When rock salt gallium nitride is calculated with r²SCAN, the lattice parameter a is 4.225 angstrom, the mass density is 7.376 g/cm³ and the mean nearest-neighbor separation is 2.112 angstrom. In the lab, GaN (zincblende, wurtzite) shows a density of 6.1 g/cm³ (300 K). We ran SevenNet-0 (machine-learned potential) on Pb<sub>3</sub>SnRu<sub>2</sub>O<sub>9</sub> in P4/mmm and found that its mean atomic volume is 13.3 Å³ per atom.